LAK on r2SCAN geometries gives a Zn atom (neighbours O at 1.89, 1.95 and 2.23 Å; nearest metal Zn at 2.74 Å; 4.93 Å from the defect) at an O vacancy holding one H (charge 0; as H on metal; the missing O was bonded to 1 In and 3 Zn; nearest metals Zn at 1.8 Å, Zn at 1.9 Å, In at 2.1 Å, Zn at 2.3 Å and Zn at 3.4 Å) in amorphous InGaZnO4 with a low mass density of 4.75 g cm⁻³ (remark: not checked against measurements; a learned potential made the glass; the isotropic part lacks core polarization; this form is never the stable one in HSE06) an isotropic ⁶⁷Zn hyperfine coupling of 162 MHz, a principal ⁶⁷Zn hyperfine value (smallest in size) of 150 MHz, a principal ⁶⁷Zn hyperfine value (middle in size) of 156 MHz and a principal ⁶⁷Zn hyperfine value (largest in size) of 179 MHz.